DFT results

Ge substituting for As (site 3 of 4) in In3GaP2As2 (space group R3m) (1 in 12) was studied in r²SCAN, where its unit-cell parameter a equals 4.162 Å, its cell length c equals 82.23 Å, its average distance from the impurity site to the 4 nearest atoms equals 2.540 Å and its atomic volume change ΔΩ/Ω0 equals 0.030 %.
Within GGA-PBEsol, the (010) face of Ag2CuAl4 (space group Imm2) (5.8 Å slab) (remark: doubtful: the cell's symmetry or starting geometry may have kept it from a lower structure) is found to have a D(E) averaged from about 0.2 eV below to about 0.2 eV above EF of 0.440 states/eV per atom.
Within r²SCAN, a neutral vacancy on the indium sublattice (site 2 of 3) in In6P2As3Sb (space group P-4m2) (relative to the pure elements, supercell of 24 atoms) is found to have an E_f of 2.64 eV.
Al4InGaP4As2 (space group Cm) was studied in HSE, where its V/N equals 22.0 Å3/atom.
Within HSE, the (100) surface of CoPdNi2 (space group I-4m2) (5.4 Å film) (remark: doubtful: the cells may be in different spin or electronic states, so their differences needn't come from the stated change) is found to have a magnetic moment of 1.07 μB/atom.
Within r²SCAN+rVV10, Cl substituting for S (site 1 of 4) in CsCrP2S7 (space group C2) (1 in 28) is found to have a total magnetization of the cell of 11 μ_B and a maximum spin magnetic moment on a single atom of 2.843 μ_B.
Within r²SCAN, Y6GaTe5 (space group C2/m) is found to have a D(E) averaged from about 0.4 eV below to about 0.4 eV above EF of 0.418 states/eV per atom.
Within r²SCAN, the (100) face of Co3Pd (space group I4/mmm) (5.4 Å slab) is found to have a vacuum work function of 4.53 eV.